Simulation summary

At the r2SCAN on HSE06 geometries level, Mg on Si's site next to N on O's site in α-quartz SiO2 (P3221) (charge +2, spin 1/2, about C1 symmetry, nucleus: Mg with 4 O at 1.82 to 2.14 Å, part of the defect, 2.88 Å from the atom with the most spin) shows a net unpaired spin inside the atomic Voronoi polyhedron of 0.005 electrons.
According to LAK on r2SCAN geometries, an O atom (neighbours Zn at 1.99 Å (which has 4 O), In at 2.18 Å (5 O), In at 2.20 Å (4 O), In at 2.21 Å (6 O); 3.35 Å from the defect) at an O vacancy holding one H (charge 0; as H on metal; the missing O was bonded to 2 In and 2 Zn; nearest metals Zn at 1.9 Å, In at 2.0 Å, Zn at 2.0 Å, In at 2.5 Å and In at 3.5 Å) in amorphous In-Ga-Zn oxide (In:Ga:Zn = 2:1:3) (remark: not checked against measurements; a learned potential made the glass; it may ionize in a larger cell; this form is never the stable one in HSE06) has a ¹⁷O Fermi contact term of -131 MHz, a ¹⁷O hyperfine coupling A_xx (smallest-magnitude principal value) of -120 MHz, a ¹⁷O hyperfine principal value (intermediate in magnitude) of -120 MHz and a ¹⁷O hyperfine tensor eigenvalue of greatest magnitude of -154 MHz.
According to HSE06 on r2SCAN geometries, an O atom (bonded to 1 In and 2 Ga; 3.75 Å from the defect) at an O vacancy holding one H (charge +1; as H on metal; the missing O was bonded to 3 In; nearest metals In at 2.0 Å, In at 2.2 Å, In at 2.2 Å, Ga at 3.0 Å and Zn at 3.1 Å) in amorphous In-Ga-Zn oxide (In:Ga:Zn = 4:2:3) (remark: such values missed their lab check; a learned potential made the glass) has a C_Q(¹⁷O) of 4.81 MHz.
According to r2SCAN, an O atom (bonded to 2 In and 1 Ga; 2.67 Å from the defect) at interstitial H (charge -1; as a hydroxyl; nearest metals Zn at 2.3 Å, Ga at 2.3 Å, In at 2.5 Å, Ga at 2.8 Å and In at 2.8 Å) in amorphous InGaZnO4 (cooled at 3 K/ps) (remark: not checked against measurements; a learned potential made the glass; it may ionize in a larger cell; metals trap two of the electrons, and in HSE06 such forms are almost never as stable as charge +1; without the cell's charged background, about 0.2 eV higher per unit of positive charge; with the core hole its sign may differ) has an initial-state oxygen 1s core-electron binding energy minus its mean value in the film without defects of 0.04 eV and a ΔE_B(O 1s, initial state) with respect to the same site in the defect-free cell of 0.01 eV.
According to HISS, Ag at the Hf position in monoclinic hafnium oxide (#14) (total magnetization (μB): 1 for q = +2, 0 for q = +1, metastable minimum for q = +1) (remark: the host also self-traps holes; such barriers missed their lab check, and real ones can be far lower) has an E_b,p (classical, CC diagram, q = +1 before capture) of 0.06 eV and an activation barrier for capture of a hole at charge +1, Marcus model of 0.06 eV.
At the r2SCAN-D4/SMD//B3LYP-D4 level, the Si–O bond-breaking reaction in the etching of SiO2 by aqueous HF2⁻ with NH4⁺, modeled by the Si(OH)F2-OSiH3 cluster (3 more waters included explicitly, 1 mol dm⁻³ etchant with its components already associated, proceeds associatively) (remark: this method missed its lab check) shows a Gibbs free energy change from the separated reactants to the fourth intermediate (an adduct) at 25 °C of -3.7 kJ/mol, a relative Gibbs energy of transition state 5 (Si–O scission, 25 °C, separated reactants = 0) of 2.7 kJ/mol and a Gibbs free energy of the product complex relative to the separated reactants at 25 °C of -17.3 kJ/mol.
According to transition-state theory on HSE06-D3(BJ)//r2SCAN+rVV10, the reaction O-H* + MoO2Cl2 → O-MoO2Cl* + HCl at a full inhibitor layer of ethanol (bound by EtOH + OH* → C2H5O* + H2O; 5.4 per nm²), less one molecule per cell, on a-Al2O3 with an OH site density of 7.2 sites/nm² (surface cell area 1.11 nm², p = 10 Pa) (remark: not checked against measurements; one patch of a glass that a learned potential made; the slab has a lower form; with estimated vibrations) has a log10 of the surface reaction rate constant relative to the adsorbed state, k in s⁻¹, T = 400 °C of 9.9.
According to HSE06, a Si vacancy near the interface of Si3N4 on Si(001) (1.1 Å into the Si from interface 2, at a site bonded to 2 N + 2 Si) (remark: one site in one model; includes a wider rearrangement of the stack; this method missed its lab check) has an effective correlation energy U (negative for negative-U behavior), charge state -1 of 0.35 eV.